r²SCAN gives Au substituting for Ga at the As core of a 30° Shockley partial in gallium arsenide (space group F$\bar{4}$3m, No. 216) (Burgers vector 1/6⟨112⟩, line along ⟨110⟩, glide plane (111), core structure: glide set, with its core atoms paired along the line, one defect per 16.0 Å of line) a nearest-neighbor distance of Au at the dislocation core, charge state -1 of 2.52 Å, a q_Löwdin(Au) at the dislocation core, defect charge q = -1 of 0.65 e, a Hirshfeld-projected atomic moment of gold at the dislocation core for defect charge -1 of 0.21 Bohr magnetons, a distance r from the core center, most stable site, charge state -1 of 2.3 Å and an excess Voronoi cell volume in the defect-free core at its preferred segregation site (charge state -1) of 8.0 %.